First-principles data

At the HSE level, CsRbMnF₅ in Pmmm, #47 shows a net spin moment of 0.50 Bohr magnetons per atom.
At the GGA-PBEsol level, W2Ir3Co3 in P-6m2 (+1.5% biaxial strain in the (11-20) plane) shows a net spin moment of 0.19 Bohr magnetons per atom.